Computed values

| Compound | Symmetry | Method | Remark | Energy of formation [eV/atom] |
|---|---|---|---|---|
| ZnZrHf | P6_3/mmc, no. 194 | r²SCAN | - | -0.1 |
| Ta2Hf2CN3 | P3m1, no. 156 | HSE | - | -1.3 |
| Ni2WTi3 | P4/mmm, no. 123 | r²SCAN | - | -0.2 |
| AuPtTi6 | Pm-3, no. 200 | MS-B86bl | - | -0.6 |
| IrSrF6 | R-3, no. 148 | GGA-PBEsol | - | -2.4 |
| Cu2AgTi | Fm-3m, no. 225 | OFR2 | - | 0.0 |
| ordered Ba0.5Sr0.5ZrO3 | R3, no. 146 | MACE-MPA-0 (machine-learned potential) | - | -3.3 |
| Sn4SSe7 | P3m1 | r2SCAN+D3(BJ) | - | -0.5 |
| MgMn4Sn | F-43m | AM05 | doubtful: it includes the strain energy of another functional's geometry | 0.2 |
| PtIr3Ti4Ge4 | P-43m, no. 215 | PET-OMAD-S (machine-learned potential) | - | -0.7 |
| RuYSi | P-6m2, no. 187 | r²SCAN | - | -0.7 |
| CuGe2P3 | Imm2 | HSE | - | -0.1 |
| ordered BaTe0.25Se0.75 | R-3m, no. 166 | optB88-vdW | - | -2.1 |
| NiZn3Sr2Si4N2 | C222, no. 21 | PET-OMat-S (machine-learned potential) | - | -0.5 |
| Cd3Hg4Se2Te5 | R3m, no. 160 | HSE | - | -0.4 |
| Ga4GeAs2Se | I-42m, no. 121 | r2SCAN+D3(BJ)-ATM+SOC | doubtful: it includes the strain energy of another functional's geometry | -0.4 |
| BaAg2Si2 | I4/mmm | HSE | - | -0.2 |
| LiCuGa2Se2S2 | C2 | r²SCAN | - | -0.9 |
| K3Rb3TeS2Se3 | R3, no. 146 | LAK | doubtful: it includes the strain energy of another functional's geometry | -1.1 |
| PdW4 | Fmmm, no. 69 | vdW-DF3-opt2 | - | 0.1 |
| Ga7P5As2 | R3m, no. 160 | DFT-LDA | doubtful: it includes the strain energy of another functional's geometry | -0.4 |
| InGaAsBi | P3m1, no. 156 | r2SCAN+SOC | - | -0.2 |
| InTa4GeN2 | P-6m2, no. 187 | r²SCAN | - | -0.5 |
| K2Te5 | C2/m, no. 12 | PET-OMAD-S (machine-learned potential) | - | -0.5 |